{"formula": "tetragonal Cs4IrRhBr10", "sg": "I4/mmm", "xc": "DFT-PBEsol", "crystal density [g cm⁻³]": 4.702, "⟨dNN⟩ [angstrom]": 2.790, "lattice parameter a [angstrom]": 10.58, "c lattice constant [angstrom]": 10.25, "Rh–neighbour distance averaged over the 6 closest atoms [angstrom]": 2.512, "Ir–neighbour distance averaged over the 6 closest atoms [angstrom]": 2.503}